{"formula": "InAuTe₂", "sg": "Pccm", "xc": "HSE06+D3", "computed smallest direct gap [eV]": 1.680}
{"formula": "(112̄0) ordered In₀.₆Ga₀.₄As₀.₈Sb₀.₂ surface", "sg": "R3m", "case": "6.4 Å film", "xc": "hybrid DFT (HSE06)", "computed smallest direct gap [eV]": 1.081}
{"formula": "Na2HgSnSe4", "sg": "I-4", "xc": "DFT-PBEsol", "computed smallest direct gap [eV]": 1.028}
{"formula": "TiNiGe", "case": "(110) film, about 8 Å thick (on the ordered crystal's own axes)", "xc": "optB88-vdW", "remark": "doubtful: the gap is so narrow that the bands may be crossed or inverted", "computed smallest direct gap [eV]": 0.133}
{"formula": "ZrTl₂Br₆", "sg": "C2/m", "xc": "hybrid DFT (HSE06)", "computed smallest direct gap [eV]": 3.728, "hole mass (harmonic mean over directions) [m_e]": 1.521}
{"formula": "CaO4Cl2", "sg": "Ccce", "xc": "GW (G₀W₀@r2SCAN)", "computed smallest direct gap [eV]": 6.050}
{"formula": "(101̄0) PdMgF₆ surface", "sg": "R3̄", "case": "4.3 Å film", "xc": "HISS", "computed smallest direct gap [eV]": 1.853}
{"formula": "BaTiF₆ (barium fluorotitanate)", "case": "thin (112̄0)-oriented layer, about 7 Å thick, with H for the outermost F", "xc": "N12-SX", "computed smallest direct gap [eV]": 4.345}
{"formula": "CsCaBr₃ (cesium calcium tribromide)", "sg": "Cmcm", "xc": "HSE12s", "computed smallest direct gap [eV]": 5.636}
{"formula": "RbInP", "sg": "C2/m", "case": "(010) surface, 4.2 Å film", "xc": "optB88-vdW", "computed smallest direct gap [eV]": 0.342}
{"formula": "(100) MgRb₂Cl₂I₂ surface", "sg": "I4/mmm", "case": "7.6 Å film", "xc": "hybrid DFT (HSE06)", "computed smallest direct gap [eV]": 3.968}
{"formula": "(112̄0) Sn₂GeSe₃ surface", "sg": "P3m1", "case": "6.2 Å film", "xc": "hybrid DFT (HSE06)", "computed smallest direct gap [eV]": 1.407}